DFT results

Crystal  Symmetry  Theory  Remark  m<sub>e</sub>* [m_0]
HfTiN2O  I4mm  DFT-r2SCAN  doubtful  0.37
monoclinic LaLuTa<sub>2</sub>O<sub>8</sub>  C2  DFT-r2SCAN  doubtful  1.56